Computed values

compound	space group	system	functional	result
pilsenite (Bi4Te3)	R-3m, No. 166	-	LDA	bulk modulus 45 GPa
In7Pb2	P-31m, No. 162	gap: HSE06	Meep, on r2SCAN	mask's difference in best focus between two pitches 21.1 nm; contrast of the mask's dense lines 95.9 %